Crystal  Space group  Method  Result
CaMg5  F-43m  r²SCAN  reflectance (λ = 450 nm) 85 %; reflectance (λ = 550 nm) 88 %; reflectance (λ = 633 nm) 88 %; reflectance (λ = 650 nm) 87 %
Nb2VRh  Ama2  r²SCAN  bulk modulus B 216 GPa
BaAgIn5  P4/mmm  r²SCAN  Ba 5p electron count per atom (filled states) 5.9; normalized first moment of the occupied Ba 5p projected density of states about EF -13.51 eV; Ag 4d electron count per atom (filled states) 9.7; normalized first moment of the occupied Ag 4d projected density of states about EF -5.49 eV; In 5s electron count per atom (filled states) 1.4; normalized first moment of the occupied In 5s projected density of states about EF -5.05 eV
BiInTe  Pnma  r2SCAN+rVV10  effective hole mass parallel to a 0.38 m₀; effective mass of holes in the b direction 0.62 m₀; mh* (∥ c) 2.5 m₀